First-principles data

Sc$_2$TeS$_2$(013) slab [Fddd, No. 70]
functional: r²SCAN
surface formation energy: 0.41 J/m^2

CuHg$_2$BS$_4$ [I-4, No. 82]
functional: r²SCAN
calculated band gap: 0.40 eV

LuCuS2 [P3m1]
functional: r²SCAN
lattice thermal conductivity along the most conductive direction at room temperature (BTE, r2SCAN): 5.99 W m-1 K-1

Pr$_3$Bi$_2$Te [C2/c, No. 15]
functional: r2SCAN+rVV10
B$_0$: 58 GPa

MgHfN$_2$ [I4$_1$/amd, No. 141]
functional: HSE06
calculated band gap: 1.78 eV

MnGa$_2$Se$_4$ [I-42m, No. 121]
functional: Boltzmann equation in the hybrid HSE06
coherence (tunnelling) conductivity normalised to total κ$_L$ at room temperature (HSE06 + BTE): 1.00 %
average fractional linewidth Γ/ω at room temperature from the HSE06 phonon BTE: 0.82 %

CaSb$_2$Te$_4$ [R-3m, No. 166]
functional: r²SCAN
calculated direct band gap: 0.86 eV
calculated band gap with SOC: 0.56 eV

GdBiTe$_3$ [R3m, No. 160]
functional: r2SCAN+rVV10
phonon mean free path at which the normalized cumulative κ$_L$ reaches 0.5 (BTE with r2SCAN, T = 300 K): 37.8 nm
four-phonon scattering fraction for heat-carrying modes at room temperature from the Boltzmann transport equation with r2SCAN: 6.5 %